Relaxed structures from a DFT study of F on O's site next to Zr on Al's site in Al2O3 (R-3c)

They can include metastable forms, forms that only their symmetry keeps from distorting, and reference structures, such as a clean host or a free molecule. Many lattices were held, and may come from another functional. Learned potentials proposed many of the starting structures, and made any amorphous part.

A supercell with the defect (75 Al, 1 F, 113 O and 1 Zr atoms, charge +1, net moment 1 μB), relaxed in HSE06:
190
Lattice="4.7596 10.9917 -4.3321 7.1393 -9.6178 -4.3321 -11.8989 -1.374 -4.3321" pbc="T T T"
Al -0.007 -0.023 -11.049
Al 0.013 -2.752 -10.587
Al -2.387 1.374 -10.583
Al 2.372 1.362 -10.525
O -0.937 -4.129 -9.761
O -3.103 -2.794 -9.763
O -0.915 4.119 -9.764
O -3.233 -5.183 -9.714
O 1.653 -2.864 -9.739
O -0.723 -1.264 -9.744
O 4.039 -1.27 -9.73
O -3.306 0.012 -9.749
O 1.458 -0.012 -9.72
O 6.221 0.004 -9.744
O -0.733 1.259 -9.746
O 4.034 1.256 -9.736
O -3.11 2.864 -9.746
O 1.649 2.86 -9.748
O -3.108 5.382 -9.749
Al -4.826 -5.462 -8.867
Al 0.036 -5.479 -8.889
Al 2.385 -1.382 -8.891
Al 7.144 -1.361 -8.908
Al -2.377 -1.346 -8.906
Al -4.761 2.745 -8.907
Al -0.006 2.745 -8.905
Al 4.766 2.748 -8.903
Al -2.373 6.862 -8.901
Al -2.394 -4.079 -8.41
Al 2.385 -4.115 -8.419
Al -4.756 -0.003 -8.43
Al 0.006 -0.004 -8.412
Al 4.758 0 -8.408
Al 9.516 0.021 -8.436
Al -2.385 4.119 -8.42
Al 2.381 4.122 -8.427
Al -4.765 8.175 -8.413
Al -4.822 -8.307 -8.344
O -6.438 -8.351 -7.572
O -1.634 -8.394 -7.58
O -4.003 -6.799 -7.647
O 0.748 -6.755 -7.551
O -6.22 -5.506 -7.588
O -1.471 -5.512 -7.622
O 3.295 -5.487 -7.579
O -4.045 -4.233 -7.551
O 0.727 -4.234 -7.582
O 5.482 -4.234 -7.578
O -6.414 -2.64 -7.577
O -1.647 -2.628 -7.578
O 3.107 -2.636 -7.572
O 7.859 -2.622 -7.596
O -3.835 -1.372 -7.579
O 0.922 -1.377 -7.569
O 5.681 -1.368 -7.575
O 10.451 -1.337 -7.596
O -6.402 -0.129 -7.584
O -1.648 -0.11 -7.581
O 3.105 -0.114 -7.574
O 7.867 -0.1 -7.591
O -4.03 1.483 -7.592
O 0.727 1.487 -7.583
O 5.487 1.49 -7.582
O 10.25 1.499 -7.587
O -6.215 2.748 -7.586
O -1.458 2.745 -7.592
O 3.302 2.749 -7.588
O 8.06 2.752 -7.585
O -4.032 4.005 -7.582
O 0.727 4.008 -7.596
O 5.485 4.013 -7.586
O -6.411 5.608 -7.58
O -1.651 5.606 -7.593
O 3.108 5.611 -7.597
O -3.832 6.845 -7.575
O 0.925 6.871 -7.597
O -6.407 8.12 -7.571
O -1.648 8.124 -7.575
O -3.831 -9.654 -7.533
O -4.017 9.656 -7.53
Al 9.514 -2.65 -6.771
Al -2.382 1.374 -6.752
Al -0.001 5.497 -6.767
Al 4.756 5.501 -6.752
Al -7.156 -6.863 -6.722
Al -2.367 -6.886 -6.74
Al 2.391 -6.869 -6.731
Al -4.761 -2.74 -6.73
Al 0.002 -2.75 -6.732
Al 4.755 -2.737 -6.737
Al -7.083 1.347 -6.742
Al 2.379 1.377 -6.747
Al 7.136 1.38 -6.743
Al -4.76 5.482 -6.733
Al -2.356 9.598 -6.71
Al 2.382 -9.616 -6.26
Al 0.011 -5.502 -6.251
Al 4.743 -5.476 -6.268
Al -7.136 -1.394 -6.261
Al -2.376 -1.378 -6.259
Al 7.13 -1.36 -6.257
Al -4.758 2.74 -6.261
Al 4.759 2.748 -6.261
Al -0.007 2.752 -6.268
Al -2.382 6.867 -6.257
Al 2.381 6.882 -6.273
Al 7.135 6.865 -6.257
Al -4.757 -5.485 -6.237
Al 2.372 -1.37 -6.249
Zr -9.59 2.787 -6.166
O 6.499 -5.642 -5.452
O -0.761 4.244 -5.454
O 1.442 5.509 -5.456
O 4.035 -9.724 -5.423
O 1.661 -8.131 -5.41
O 6.417 -8.111 -5.418
O -0.923 -6.876 -5.426
O 3.85 -6.858 -5.416
O -3.105 -5.617 -5.432
O 1.657 -5.605 -5.406
O -5.492 -4.013 -5.41
O -0.729 -4.016 -5.427
O 4.036 -4.012 -5.406
O -8.062 -2.76 -5.407
O -3.301 -2.748 -5.418
O 1.456 -2.748 -5.409
O 6.19 -2.73 -5.409
O -10.235 -1.513 -5.386
O -5.488 -1.5 -5.412
O -0.728 -1.488 -5.411
O 4.019 -1.482 -5.409
O -7.863 0.087 -5.403
O -3.098 0.104 -5.417
O 1.643 0.118 -5.405
O 6.408 0.118 -5.417
O -5.633 1.33 -5.425
O -0.92 1.381 -5.41
O 3.837 1.366 -5.428
O -7.683 2.593 -5.366
O -3.114 2.628 -5.43
O 1.654 2.634 -5.436
O 6.407 2.638 -5.418
O -5.47 4.237 -5.412
O 4.028 4.241 -5.431
O -3.303 5.5 -5.414
O 6.215 5.494 -5.418
O -0.732 6.769 -5.422
O 4.038 6.772 -5.44
O 6.409 8.343 -5.411
O 1.655 8.365 -5.423
O 3.841 9.63 -5.419
F -10.412 1.075 -5.223
Al 4.739 -8.246 -4.578
Al -2.377 -4.122 -4.584
Al 2.376 -4.121 -4.567
Al -4.745 -0.026 -4.574
Al -0.008 -0.003 -4.574
Al 4.76 0.001 -4.577
Al -2.401 4.121 -4.599
Al 2.366 4.141 -4.641
Al 4.751 8.246 -4.58
Al -9.403 -0.176 -4.438
Al 2.375 -6.864 -4.086
Al -4.759 -2.753 -4.09
Al 0.003 -2.743 -4.089
Al 4.739 -2.732 -4.089
Al -7.087 1.368 -4.071
Al -2.408 1.355 -4.119
Al 2.391 1.365 -4.112
Al -0.035 5.526 -4.143
Al 4.769 5.508 -4.112
O 0.819 4.086 -3.394
O 0.923 -4.118 -3.253
O -1.649 -2.854 -3.258
O -4.024 -1.265 -3.253
O 3.154 2.834 -3.294
O -1.724 2.858 -3.281
O 3.093 5.472 -3.334
O 3.106 -5.382 -3.245
O 3.104 -2.861 -3.244
O 0.731 -1.248 -3.241
O -6.21 -0.017 -3.239
O -1.449 0.017 -3.249
O 3.301 -0.002 -3.245
O -4.034 1.256 -3.248
O 0.745 1.291 -3.218
Al -0.126 2.746 -2.543
Al -2.372 -1.369 -2.415
Al 2.383 -1.378 -2.4
Al 0.013 0.002 -1.913
